{"compound": "Mn1 Ni1 O7 P2", "space_group": "C2, No. 5", "method": "r2SCAN+U and HSE06", "remark": "signs depend on the cell's orientation", "piezo constant e14 [C m⁻²]": 0.51, "piezo constant e16 [C m⁻²]": 0.87, "piezo constant e21 [C m⁻²]": -0.20, "piezo constant e22 [C m⁻²]": -0.07, "piezo constant e23 [C m⁻²]": -0.16, "piezo constant e25 [C m⁻²]": 0.10}
{"compound": "Ba1 F6 Hf1", "space_group": "Cmme, No. 67", "method": "r2SCAN meta-GGA", "frequency of the strongest IR mode [cm^-1]": 444, "highest infrared intensity among the vibrational modes [km/mol]": 483, "infrared intensity sum [km/mol]": 2294, "highest polar LO phonon frequency [cm^-1]": 557}
{"compound": "CdAs2", "space_group": "I4122", "method": "HSE06+SOC", "intrinsic a-axis thermopower at 600 K [uV/K]": -271, "intrinsic a-axis thermopower at 900 K [uV/K]": -223, "intrinsic Seebeck coefficient along the c axis at 600 K [uV/K]": -486, "intrinsic Seebeck coefficient along the c axis at 900 K [uV/K]": -355}
{"compound": "S6 Si2 Sn1", "space_group": "C2/c, No. 15", "system": "at 600 K", "method": "r2SCAN meta-GGA", "κ_lat [W/(m·K)]": 1.3, "κL (isotopically pure) [W/(m·K)]": 1.3, "lattice thermal conductivity including grain-boundary scattering (100 nm grains) [W/(m·K)]": 1.0, "phonon thermal diffusivity [mm²/s]": 0.80, "CV [MJ/(m³ K)]": 1.65, "heat-capacity-weighted relative anharmonic linewidth (% of phonon frequency)": 3.8}
{"compound": "spinel MnIn2O4", "system": "at 300 K", "method": "r2SCAN+U", "median mean free path of heat-carrying phonons [nm]": 210, "thermal-conductivity-weighted median phonon group velocity [km/s]": 2.9, "median τ of heat-carrying phonons [ps]": 53}
{"compound": "YAgZnF6", "space_group": "P-31c", "system": "electrons", "method": "r2SCAN+SOC", "thermopower S with 1e+18 carriers/cm³ at 300 K [uV/K]": -417, "thermopower S with 1e+19 carriers/cm³ at 300 K [uV/K]": -224, "thermopower S with 1e+20 carriers/cm³ at 300 K [uV/K]": -72}
{"compound": "Fe1 O6 Sb1 Ti1", "space_group": "P42nm, No. 102", "method": "r2SCAN+U", "average volume per atom [A^3/atom]": 10.9}
{"compound": "O4 Pr1 Ta1", "space_group": "P21/c, No. 14", "method": "r2SCAN meta-GGA", "highest polar LO phonon frequency [cm^-1]": 844}